amorphous 4:2:3 indium-gallium-zinc oxide, O atom (bonded to 4 Zn at 1.91 to 1.97 Å), quenched structure 3, no defects | r²SCAN (remark: such values missed their lab check; a learned potential made the glass; the sign means little, as η is near 1) | ¹⁷O quadrupole coupling C_Q (eQV_zz/h): 2.01 MHz | asymmetry parameter η of the electric field gradient tensor: 0.99